Formula & Case & Theory & Minimum Pt-Ru distance from the solute [Å] & Atoms-in-molecules (AIM) charge of the Pt solute atom [e] & on-site moment of the Pt solute by Hirshfeld population analysis [Bohr magnetons] & Site volume of the Pt solute from Voronoi tessellation [Å^3] \\
\hline
platinum impurity at the (112̄1)[11̄00] symmetric tilt boundary in hexagonal close-packed ruthenium & most stable site, one solute atom per 0.84 nm² & r2SCAN meta-GGA & 2.62 & -0.59 & 0.00 & 14.1 \\